Calculated properties

## reaction N2H4* → 2 NH2* on Ru(10-15) precovered with 2.4 Me-amd per nm², 1.69 nm² cell, Me-amd: N,N'-dimethylacetamidinate
r2SCAN+rVV10//rev-vdW-DF2 results
remark: the same calculation in rev-vdW-DF2 missed its lab check on clean surfaces' barriers
activation barrier from the adsorbed reactant: 0.43 eV
reverse activation barrier from the separately adsorbed products: 2.65 eV

## splitting of surface-bound SiHCl into surface-bound SiCl and one hydrogen adatom on the silicon/titanium-terminated (131) face of C54 TiSi2 (a-axis shortest, c-axis longest)
RPBE//rev-vdW-DF2 results
remark: further bonds break past the saddle
activation barrier from the adsorbed reactant: 0.40 eV